Calculations on MgZr₂ in #166 with optB86b-vdW yield a heat of formation of 0.05 eV per atom.
Calculations on Nb2SbO6F in Imma with r²SCAN yield a heat of formation of -2.45 eV per atom.
With r²SCAN, we obtain for Ca2ScPt7P3 in I-4m2 a heat of formation of -1.15 eV per atom.
With r²SCAN, we obtain for rock-salt ScS in Fm-3m a heat of formation of -2.11 eV per atom. Measurements on it find a formation enthalpy of -2.14 eV/atom (NaCl type, 298 K).
With GGA-PBEsol, we obtain for YCu₂Si₂ in #139 a heat of formation of -0.67 eV per atom.
Calculations on α-PbO2-type GeO₂ with r²SCAN yield a heat of formation of -1.77 eV per atom. When GeO2 (phase not stated) is measured, the formation enthalpy is -580 kJ/mol (298 K).
With r²SCAN, we obtain for YZr₄N₅ in #87 a heat of formation of -1.93 eV per atom.
With r2SCAN+rVV10, we obtain for Ca₂Sb₂O₇ in #74 a heat of formation of -2.43 eV per atom.
With r2SCAN+rVV10, we obtain for RbBS2 in R-3c a heat of formation of -1.02 eV per atom.
With r²SCAN, we obtain for Ti₂VPd in #225 a heat of formation of -0.26 eV per atom.
Calculations on RbZnSn₃ in #63 with r2SCAN+rVV10 yield a heat of formation of -0.17 eV per atom.
Calculations on Hf4TaN4 in I4/m with r2SCAN+rVV10 yield a heat of formation of -1.71 eV per atom.